Within DD-PBE0 on HSE06 geometries, Cl on O's site next to Ta on Zr's site in monoclinic ZrO2 (space group P21/c) (charge 0, spin 1, on the O site with 3 Zr at a mean 2.09 Å, about C1 symmetry, nucleus: Zr with 6 O at 2.03 to 2.26 Å and 1 Cl at 2.61 Å, 3.63 Å from the atom with the most spin) (remark: hardly checked against measurements for such a metal; the isotropic part lacks core polarization) is found to have an axial hyperfine parameter b of ⁹¹Zr (defined by A∥ = a + 2b) of -0.48 MHz.
Within PBEsol on HSE06 geometries, substitutional tungsten on the hafnium site complexed with a zirconium vacancy in ordered Hf0.5Zr0.5O2 (space group No. 7) (polar orthorhombic phase, Hf and Zr in alternate (001) planes, charge -3, spin 1/2, about C1 symmetry, nucleus: Zr with 7 O at 2.03 to 2.26 Å, 3.75 Å from the atom with the most spin) (remark: hardly checked against measurements for such a metal; the isotropic part lacks core polarization) is found to have an axial hyperfine parameter b of ⁹¹Zr (defined by A∥ = a + 2b) of -1.04 MHz.
Substitutional fluorine on the oxygen site complexed with substitutional fluorine on the oxygen site in zircon-type O4SiZr (charge +1, spin 1/2, about C2 symmetry, nucleus: Zr with 6 O at 2.14 to 2.33 Å and 2 F at 2.32 Å, with the most spin) was studied in HSE06 (remark: hardly checked against measurements for such a metal; this charge is never the stable one; the orbital term is left out, and may be large; the isotropic part lacks core polarization), where its axial hyperfine parameter b of ⁹¹Zr (defined by A∥ = a + 2b) equals 27.3 MHz.